Simulation summary

An O atom (bonded to 1 In, 1 Ga and 1 Zn; 2.45 Å from the defect) at interstitial H (charge -1; as H on metal; nearest metals Ga at 1.6 Å, Zn at 1.8 Å, Zn at 2.5 Å, Ga at 2.6 Å and Zn at 2.7 Å) in InGaZnO4 (amorphous, quench rate = 3 K/ps) was studied in HSE06 on r2SCAN geometries (remark: such values missed their lab check; a learned potential made the glass; usually not the lowest form at this charge), where its ¹⁷O quadrupole coupling constant (C_Q) equals 5.81 MHz.

One HF molecule in a-SiO2 (diffusion bottleneck of a single cell, in an Si9O9 ring, centered 2.19 Å from the closest atom of the guest-free glass, closest contact d(H–O) = 1.76 Å) was studied in transition-state theory on r2SCAN+rVV10 (remark: not checked against measurements; a learned potential made the glass; may hold only below about 10^4 Pa; uncertain by an order of magnitude or more; a real film may be far more permeable), where its base-10 logarithm of the gas permeability of that cell in mol/(m·s·Pa) at 25 °C in the dilute limit equals -17.1.